DFT results

At the r2SCAN+rVV10 level, MoCl5 adsorbed on a full inhibitor layer of ethanol (bound by EtOH → C2H5O* + ½ H2; 6.7 per nm²) on bare tungsten(110) (lateral cell area: 1.48 nm²) (remark: the adsorbed precursor is ionized, so this holds only at about one per cell) shows a minimum Mo(molecule)–H(inhibitor) distance of 2.92 angstrom, a precursor Mo height relative to the top of the undisturbed layer (highest heavy atom) of 2.3 angstrom and a Bader net charge of the adsorbate of -0.87 e.